Computed values

DFT (r2SCAN) gives La3FeC3 (Cmcm) a states at the Fermi level of 0.33 per eV per atom.
DFT (r2SCAN) predicts that cubic TiV₂W (F4̄3m, no. 216) has a states at the Fermi level of 0.93 per eV per atom.
DFT (r2SCAN) gives Ru2TaSn (I4/mmm) a states at the Fermi level of 0.34 per eV per atom.
DFT (r2SCAN) predicts that CaC2-type lutetium dicarbide has a states at the Fermi level of 0.22 per eV per atom.
DFT (r2SCAN) predicts that Hf3FePt12 (P4/mmm) has a states at the Fermi level of 0.29 per eV per atom.
DFT (r2SCAN) predicts that tetragonal LaMgPt₂Ga (I4̄m2, no. 119) has a states at the Fermi level of 0.53 per eV per atom.
DFT (r2SCAN) predicts that Sc8P3Se4S (R-3m) has a states at the Fermi level of 0.39 per eV per atom.
DFT (r2SCAN) predicts that trigonal LaScPt₂Zn₂ (P3̄m1, no. 164) has a states at the Fermi level of 0.84 per eV per atom.